[PET-MAD-S 1.6 (machine-learned potential)] Mg3Hg3SSe5 (P3m1, #156): shear modulus (Hill average) = 15.91 GPa, Young's modulus (Hill average) = 42.97 GPa, elastic constant C11 = 70.03 GPa, elastic constant C12 = 39.51 GPa, elastic constant C13 = 33.66 GPa, elastic constant C33 = 77.96 GPa
[PET-OMat-S (machine-learned potential)] IrCoMoGe (F-43m, #216): shear modulus (Hill average) = 56.55 GPa, Young's modulus (Hill average) = 157.2 GPa, elastic constant C11 = 273.6 GPa, elastic constant C12 = 221.2 GPa, elastic constant C44 = 93.98 GPa, Poisson's ratio (Hill average) = 0.390